Calculated properties

formula; space group; system; theory; elastic-constant Debye temperature T_D [K]
trigonal ordered CdBe2S1.5Se1.5; P3m1; -; HSE06; 360.6
orthorhombic Sn2Ru3Si; Cmmm; -; HSE06; 333.9
monoclinic In4NP2As; Cm; -; MACE-MPA-0 (machine-learned potential); 262.7
MoPt2Ag; P4/mmm; -; HSE06; 320.5
rhombohedral HgCaI2; R-3m; -; rev-vdW-DF2; 104.5
trigonal ordered AlAs0.25Sb0.75; P3m1; -; LDA; 300.7
rhombohedral ordered Cd0.5Zn1.5GeO4; R-3m; -; PBEsol; 454.3
Cr3Fe3Ir2N2; Fmmm; -; PET-OMat-S (machine-learned potential); 468.4
rhombohedral AlGa3N3P; R3m; -; PBEsol; 574.3
rhombohedral ordered ZnSe0.25Te0.75; R3m; -; LDA; 243.0
orthorhombic Ag3Cu3Mo2; Amm2; -; PBEsol; 294.8
Ti2NbGe2Si4; C222; -; PBEsol; 642.3
rhombohedral ordered Sr1.5Ca0.5NF; R-3m; -; HSE06; 386.8
orthorhombic RaBaSe2; Pmmn; (2,2) superlattice; PBEsol; 190.0
CsHgF; P4/nmm; -; PBEsol; 114.3
Na3VS2Se2; Cmm2; -; PET-MAD-S 1.6 (machine-learned potential); 152.1
orthorhombic Mo3Nb2Ta; Cmmm; -; PBEsol; 370.8
rhombohedral IrNaSe2; R3m; -; PBEsol; 209.9
trigonal In2Sc3YN6; P3m1; -; PBEsol; 645.6
orthorhombic Li2SiSe3; Imm2; -; B3LYP; 249.6
triclinic PdLaO4; P-1; -; PBEsol; 330.3
cubic ordered KMg0.5Zn0.5F3; Fm-3m; -; LDA; 499.3
Al5N2As3; Imm2; -; PBEsol; 485.4
trigonal Bi2Cd2Sr; P-3m1; -; HSE12s; 161.3
tetragonal Ag2BeI4; I-42m; -; PBEsol; 120.6
tetragonal In2Pd; P4/mmm; -; AM05; 193.7
monoclinic BiIn2LaTe2S2; P2/m; -; PBEsol; 179.6
NbIr2Cu; P4/mmm; -; PBEsol; 386.4
monoclinic NaICl2; C2/c; -; LDA; 157.4
tetragonal AuRb5I4; I4/mmm; -; LDA; 113.4
orthorhombic Al2GaAs3; C222_1; -; PET-OMAD-S (machine-learned potential); 344.2
orthorhombic Al2GaNiAg2Ti3; Amm2; -; PBEsol; 385.7